First-principles data

With r2SCAN, we obtain for Tl3VO4 (thallium(I) orthovanadate) [Imm2] a net magnetic moment μ of 0.00 μ_B/atom.
Calculations on Pd4AsS7 [P21] with r2SCAN yield a net magnetic moment μ of 0.00 μ_B/atom.
With r2SCAN, we obtain for HeAl16 [Im-3m] a net magnetic moment μ of 0.00 μ_B/atom.
Calculations on Ni4ZrSi2 [P42/mnm] with r2SCAN yield a net magnetic moment μ of 0.00 μ_B/atom.
With r2SCAN, we obtain for AlFe2Mn2WVSi [P-4m2] a net magnetic moment μ of 0.00 μ_B/atom.
With r2SCAN+rVV10, we obtain for Y2Si3 [Amm2] a net magnetic moment μ of 0.00 μ_B/atom.
With PBEsol, we obtain for delafossite cuprous aluminate [R-3m] a net magnetic moment μ of 0.00 μ_B/atom.
With r2SCAN+rVV10, we obtain for TaNBrCl [C2/m] a net magnetic moment μ of 0.00 μ_B/atom.
Calculations on Be3(PO4)2 (beryllium phosphate) [C2/c] with HSE06 yield a net magnetic moment μ of 0.00 μ_B/atom.
With r2SCAN, we obtain for Tc3V2Ti [P4/mmm] a net magnetic moment μ of 0.00 μ_B/atom.
With r2SCAN, we obtain for BeS (beryllium sulfide) [R3m] a net magnetic moment μ of 0.00 μ_B/atom.
With r2SCAN, we obtain for Ni15Pr2 [R-3m] (remark: 4f moments left out) a net magnetic moment μ of 0.40 μ_B/atom.